DFT results

* α-KHF2 (I4/mcm): r2SCAN meta-GGA highest Γ-point phonon frequency including LO-TO splitting 1697 cm-1